rev-vdW-DF2 predicts that the elementary step SiCl2F* → SiCl2* + F* on the Si-terminated (210) surface of HfSi (cell with b < c < a) has a F–Si distance in the transition state, breaking bond of 2.38 Å, a magnitude of the TS imaginary frequency with the slab atoms held fixed of 157 cm^-1, a Bader charge on the adsorbate in the transition state (net) of -0.97 e and a ΔE_ZPE‡ for the forward reaction of -0.02 eV.
rev-vdW-DF2 predicts that the reaction SiF* + H* → HF* + Si* on Ir(100) has a F–Si distance in the transition state, breaking bond of 2.00 Å, a F–H distance in the transition state, forming bond of 1.07 Å, a magnitude of the TS imaginary frequency with the slab atoms held fixed of 418 cm^-1, a Bader charge on the adsorbate in the transition state (net) of 1.04 e and a ΔE_ZPE‡ for the forward reaction of -0.03 eV.